Computed values

ferroelectric Pca2_1 ZrO$_2$(001) film sandwiched between Ti-terminated TiN(111) electrodes under short-circuit conditions, 8 cation planes thick, rock-salt TiN strained to fit the film, abrupt single-domain model, polarization counted from cubic fluorite, with 1/2 O added for each outermost cation at its top interface, polarized away from the top interface | TASK on r2SCAN+rVV10 geometries (remark: the same calculation in HSE06 missed its lab check; a band edge is near the Fermi level in r2SCAN+rVV10, so carriers may spill into the film; electrons in the film probably pin an interface's barrier) | n-type Schottky barrier with polarisation pointing away from the interface 0.68 eV | electron Schottky barrier height with polarization pointing toward the interface 0.10 eV | hole barrier height for polarization directed away from the interface 4.45 eV | Φ$_p$ (P pointing toward the interface) 5.03 eV
ferroelectric Pca2_1 Hf$_{0.5}$Zr$_{0.5}$O$_2$(001) film sandwiched between N-terminated TiN(111) electrodes under short-circuit conditions, 8 cation planes thick, ordered alloy, rock-salt TiN strained to fit the film, abrupt single-domain model, polarization counted from cubic fluorite, with 1 O removed for each outermost cation at its top interface, polarized away from the top interface | HSE06 band edges on the r2SCAN+rVV10 line-up (remark: this method missed its lab check) | n-type Schottky barrier with polarisation pointing away from the interface 2.67 eV | electron Schottky barrier height with polarization pointing toward the interface 4.82 eV | hole barrier height for polarization directed away from the interface 3.18 eV | Φ$_p$ (P pointing toward the interface) 1.04 eV
wurtzite Al$_{0.67}$Sc$_{0.33}$N(0001) film sandwiched between two Mo(110) electrodes under short-circuit boundary conditions, 8 cation planes thick, ordered alloy with zigzag chains of the rarer cation, bcc Mo strained to fit the film, single domain, with Mg in place of all the outermost cations at its top interface, polarized toward the top interface | r2SCAN+rVV10 (remark: the same calculation in HSE06 missed its lab check; an interface reacted) | n-type Schottky barrier with polarisation pointing away from the interface 0.81 eV | electron Schottky barrier height with polarization pointing toward the interface 1.01 eV | hole barrier height for polarization directed away from the interface 2.37 eV | Φ$_p$ (P pointing toward the interface) 2.18 eV
a shorted capacitor of tetragonal (P4mm) PbZr0.5Ti0.5O3 (001) between Rh-ended RhAl(001) electrodes, 16 cation planes thick, ending in (Zr,Ti)O2 below and PbO above, ordered alloy, CsCl-type RhAl strained to fit the film, abrupt single-domain model, polarized away from the top interface | RPBE on r2SCAN+rVV10 geometries (remark: the same calculation in HSE06 missed its lab check; the electrode is strained by up to 5.2%; a band edge is near the Fermi level in r2SCAN+rVV10, so carriers may spill into the film) | n-type Schottky barrier with polarisation pointing away from the interface 1.43 eV | electron Schottky barrier height with polarization pointing toward the interface -0.10 eV | hole barrier height for polarization directed away from the interface 1.09 eV | Φ$_p$ (P pointing toward the interface) 2.61 eV
a shorted capacitor of wurtzite AlN (0001) between Pt(111) electrodes, 8 cation planes thick, fcc Pt strained to fit the film, abrupt single-domain model, with 1/3 N removed and 1/3 O added for each outermost cation at its top interface, polarized away from the top interface | PBEsol with a finer k-mesh on r2SCAN+rVV10 geometries (remark: the same calculation in HSE06 missed its lab check; an electrode reconstructed) | n-type Schottky barrier with polarisation pointing away from the interface 2.88 eV | electron Schottky barrier height with polarization pointing toward the interface 3.02 eV | hole barrier height for polarization directed away from the interface 1.34 eV | Φ$_p$ (P pointing toward the interface) 1.21 eV
a shorted capacitor of polar (Pca21) ZrO2 (111) between Ru(0001) electrodes, 6 cation planes thick, hcp Ru strained to fit the film, abrupt single-domain model, polarization counted from cubic fluorite, with 1/2 H added for each outermost cation at its top interface, polarized away from the top interface | TASK on r2SCAN+rVV10 geometries (remark: the same calculation in HSE06 missed its lab check) | n-type Schottky barrier with polarisation pointing away from the interface 2.11 eV | electron Schottky barrier height with polarization pointing toward the interface 2.22 eV | hole barrier height for polarization directed away from the interface 2.97 eV | Φ$_p$ (P pointing toward the interface) 2.86 eV
shorted metal-ferroelectric-metal structure of Pca2_1 HfO$_2$(111) with Ru(0001) as top and bottom electrodes, 6 cation planes thick, hcp Ru strained to fit the film, abrupt single-domain model, polarization counted from cubic fluorite, with 1/2 O added and 1/2 H added for each outermost cation at its top interface, polarized toward the top interface | PBEsol on r2SCAN+rVV10 geometries (remark: the same calculation in HSE06 missed its lab check) | n-type Schottky barrier with polarisation pointing away from the interface 1.87 eV | electron Schottky barrier height with polarization pointing toward the interface 2.05 eV | hole barrier height for polarization directed away from the interface 2.52 eV | Φ$_p$ (P pointing toward the interface) 2.34 eV
a shorted capacitor of polar (Pca21) Hf0.5Zr0.5O2 (001) between O-ended RuO2(100) electrodes, 8 cation planes thick, ordered alloy, rutile RuO2 strained to fit the film, abrupt single-domain model, polarization counted from cubic fluorite, with 1 O removed for each outermost cation at its top interface, polarized toward the top interface | PBEsol on r2SCAN+rVV10 geometries (remark: the same calculation in HSE06 missed its lab check; an electrode reconstructed) | n-type Schottky barrier with polarisation pointing away from the interface 3.05 eV | electron Schottky barrier height with polarization pointing toward the interface 2.04 eV | hole barrier height for polarization directed away from the interface 1.01 eV | Φ$_p$ (P pointing toward the interface) 2.01 eV